Simulation summary

Q: What does PBEsol give for a vanadium substitutional on Li in LiLa2FeO6 in R-3 (1 in 4) (remark: not the ground state)?
A: The net spin magnetization integrated over the cell is 14 μB and the largest local magnetic moment (spin contribution) is 2.874 μB.

Task: estimate the r2SCAN result for a W substitutional on Zn (W_{Zn}) in 2H-zinc selenide (1 in 18).
Answer: net spin magnetization integrated over the cell 3.971 μB and largest local magnetic moment (spin contribution) 2.313 μB

Q: What does LDA give for a Se substitutional on Cl (Se_{Cl}) in Y2H2ClI3 in P3m1 (1 in 4) (remark: doubtful: the moment doesn't fit the electron count, so bands are partly filled on this k-mesh)?
A: The net spin magnetization integrated over the cell is 0.552 μB and the largest local magnetic moment (spin contribution) is 0.104 μB.

Q: What does HSE06 give for a Br substitutional on N (Br_{N}) in zinc blende indium nitride (1 in 16) (remark: doubtful)?
A: The net spin magnetization integrated over the cell is 0.250 μB and the largest local magnetic moment (spin contribution) is 0.009 μB.

Q: What does r²SCAN+rVV10 give for a Pb substitutional on In (Pb_{In}) (next to 1 As and 3 P) in In2Ga4PAs5 in P3m1 (25% Pb) (remark: doubtful)?
A: The net spin magnetization integrated over the cell is 0.444 μB and the largest local magnetic moment (spin contribution) is 0.112 μB.

Q: What does PBEsol give for a neutral Sr vacancy defect (Vac_{Sr}) in a sheet of Sr2CaI6 (45-atom cell)?
A: The net spin magnetization integrated over the cell is 2 μB and the largest local magnetic moment (spin contribution) is 0.382 μB.

Q: What does LDA give for Os substituting for Ru in CaRuO4 in I41/amd (1 in 8)?
A: The net spin magnetization integrated over the cell is 0.000 μB and the largest local magnetic moment (spin contribution) is 0.916 μB.

Q: What does TASK give for a neutral Cl self-interstitial (Cl_{i}) in RbMgBiCl6 in P312 (27-atom cell)?
A: The net spin magnetization integrated over the cell is 1 μB and the largest local magnetic moment (spin contribution) is 0.377 μB.